* rhombohedral NaLi2PuCl6 (space group R3): r²SCAN nearest neighbours (Li–Cl) 2.50 Å, nearest neighbours (Pu–Cl) 2.73 Å, nearest neighbours (Na–Cl) 2.76 Å
* Pd8Al2Sn (space group Immm): r²SCAN unscreened plasma energy of free electrons 5.16 eV, least unscreened plasma energy over polarisations 4.87 eV, plasmonic quality −ε1/ε2 at 633 nm 0.37, sunlight absorbed by an opaque piece 34 %, daylight through a 10 nm film 23 %, width of hyperbolic range 0.00 eV